Computed values

Compound, Space group, Functional, Formation enthalpy [eV per atom]
Nb5Re3, #229, DFT-r2SCAN, -0.31
Na3AgGeNb2TeO12, #5, DFT-r2SCAN, -1.97
Ti4Nb2CdB10O2, P-6m2, DFT-r2SCAN, -1.24
Cs4Ta2Ni3Zn2As7, #115, r²SCAN+rVV10, -0.53
WCo4GeB2, #140, DFT-r2SCAN, 0.01
LaCuO2, #194, DFT-r2SCAN, -2.50
Nb2CSeS, P321, r²SCAN+rVV10, -0.98
MgSc4Al6O16, #12, DFT-r2SCAN, -3.46
Ti10Cd2PbB16, #156, DFT-r2SCAN, -0.91
CdZnSi2As4, #82, DFT-r2SCAN, -0.23
Hf2GaC, #63, DFT-r2SCAN, -0.79
lutetium monoselenide, #160, DFT-r2SCAN, -1.78
ScZr3C3Br2, #10, DFT-r2SCAN, -1.28
Rb2Zr9Ru12Al5Sb2, P-4m2, DFT-r2SCAN, -0.70
Ag2ZnF4, #227, DFT-r2SCAN, -1.70
Ti2Ga5Ge, P42/nnm, DFT-r2SCAN, -0.35